Relaxed structures from a DFT study of one NO molecule on free-standing graphene with a six-atom hole (one ring) whose 6 rim atoms are replaced by N

They can include metastable forms, forms that only their symmetry keeps from distorting, and reference structures, such as a clean host or a free molecule. Many lattices were held, and may come from another functional. Learned potentials proposed many of the starting structures, and made any amorphous part.

A sheet (60 C, 7 N and 1 O atoms, net moment 0.7 μB), relaxed in r2SCAN+rVV10:
68
Lattice="14.7365 0 0 -7.3683 12.7622 0 0 0 14" pbc="T T F"
C 6.137 0.696 6.342
C 8.612 0.696 6.342
C 4.893 1.401 6.348
C 7.373 1.402 6.339
C 9.854 1.4 6.346
C 4.905 2.818 6.345
C 7.374 2.825 6.337
C 9.845 2.817 6.341
C 3.672 3.518 6.348
C 6.142 3.533 6.338
C 8.604 3.533 6.337
C 11.076 3.517 6.345
C -1.215 4.928 6.345
C 1.229 4.928 6.346
C 3.684 4.946 6.341
C 11.065 4.945 6.341
C 6.147 4.952 6.338
C 8.602 4.952 6.337
C 0.006 5.646 6.342
C -2.448 5.653 6.339
C 2.459 5.653 6.34
C 4.912 5.664 6.338
C 7.373 5.665 6.338
C 9.834 5.665 6.338
C -2.455 7.076 6.337
C 0.007 7.075 6.336
C 2.468 7.076 6.337
C 4.921 7.087 6.341
C 7.374 7.094 6.345
C 9.827 7.088 6.341
C -3.685 7.796 6.341
C -1.223 7.788 6.335
C 1.233 7.788 6.335
C 3.696 7.794 6.34
C 6.151 7.812 6.348
C 8.595 7.813 6.348
C -3.697 9.224 6.347
C -1.224 9.207 6.336
C 1.238 9.207 6.336
C 3.708 9.223 6.346
C -2.465 9.924 6.342
C 0.005 9.915 6.336
C 2.475 9.922 6.342
C -2.474 11.341 6.348
C 0.006 11.338 6.338
C 2.487 11.339 6.346
C -1.232 12.044 6.342
C 1.242 12.044 6.341
C 3.624 0.732 6.365
C 11.124 0.729 6.355
N 2.464 1.411 6.389
N 12.284 1.409 6.358
N 0.008 2.829 6.387
C 2.458 2.755 6.37
C 12.293 2.753 6.355
C -1.161 3.494 6.361
C 1.175 3.496 6.369
C 6.205 9.245 6.37
C 8.54 9.247 6.365
N 7.372 9.912 6.389
C -4.914 9.989 6.36
C 4.922 9.985 6.369
N -4.905 11.333 6.365
N 4.916 11.33 6.386
C -3.745 12.012 6.36
C 3.755 12.009 6.361
N 7.37 12.757 6.541
O 7.357 12.76 7.665
